rev-vdW-DF2 predicts that the reaction Zr(C2H5)F3* + H* → ZrF3* + C2H6* on Al-terminated D023-ZrAl3(110) (remark: this method puts whole depositions too far uphill) has a reaction energy E_rxn, non-interacting separate adsorbates of 0.37 eV.
r2SCAN+rVV10//rev-vdW-DF2 predicts that the surface reaction CH3CH2I* → CH3CHI* + H* over Ru(0001) at a Me-amd coverage of 3.1 per nm² (1.59 nm² cell, Me-amd: N,N'-dimethylacetamidinate) (remark: not checked against measurements) has a reaction energy E_rxn, non-interacting separate adsorbates of 1.36 eV.
r2SCAN+rVV10 gives the reaction Hf-O + HBr → Hf-Br + H-O of one molecule with one Hf-O bond in Hf2Si2O5N2 (amorphous) (for one typical Hf–O bond of length 2.09 Å, Hf bound to 5 O and 2 N, departing O bound to 3 Hf, Hf–O–Hf angles of 99° and 132° to this bond) (remark: this method missed its lab check on reaction energies; a learned potential made the glass; other bonds change too; the search is unsure in glasses with a metal; the molecule splits at another bond first; the attacked bond doesn't fully break) an energy of reaction from the separated gas molecule and glass, negative when energetically favored of 1.75 eV.
rev-vdW-DF2//r2SCAN+rVV10 predicts that the reaction O-H* + O-MoCl4* → (O)2MoCl3* + HCl (later ligand exchange; following O-H* + MoCl5 → O-MoCl4* + HCl; the grafted Mo is bonded to one O of the surface) on α-Al2O3(0001), hydroxylated, 15.3 bridging OH groups/nm² (surface cell area 1.37 nm²) (remark: not checked against measurements) has an E_rxn to the isolated products, best site sampled of 0.33 eV.
HSE06-D3(BJ)//r2SCAN+rVV10 with a ωB97M-V cluster correction gives the reaction Cl(g) + H* → HCl(g) (abstraction by a radical) at a surface C atom on (000-1)-oriented 4H-SiC with its surface capped by H atoms (0.98 nm² surface cell) (remark: not checked against measurements) a reaction energy from separated reactants to separated products of -0.03 eV.
rev-vdW-DF2 predicts that the reaction SiH3CH3* → CH3* + SiH3* on Si-terminated Mo3Si(110) precovered with 8.9 Cl per nm² (1.35 nm² cell) (remark: not checked against measurements; the layer rearranges into a higher form than its reference, and a lower one may exist) has a reaction energy E_rxn, non-interacting separate adsorbates of 1.59 eV.
PBE0-D3(BJ) on r2SCAN+rVV10 geometries predicts that the reaction Si-C + CH3OH → Si-OCH3 + H-C of one molecule with one Si-C bond in carbon-bridged OSG (SiCOH) with bridging CH2:O = 1:3 (model Si32C16O48H32) (one bond chosen for a low TS, 1.86 Å long, coordination 3 O + 1 C at the attacked Si and 2 H + 2 Si at the leaving C, angles to the bond at that C 110°, 110°, 112°) (remark: the same calculation in r2SCAN+rVV10 missed its lab check on reaction energies; the glass is a bond-switching model) has an energy of reaction from the separated gas molecule and glass, negative when energetically favored of -0.79 eV.
rev-vdW-DF2 gives the reaction Cu(P(CH3)3)(Cp)* → Cu(cyclo[CCHCHCHCH])(P(CH3)3)* + H* on Al/Cu-terminated η2-CuAl(001) (axes b < c < a) (remark: this method puts whole depositions too far uphill) a reaction energy E_rxn, non-interacting separate adsorbates of -0.45 eV.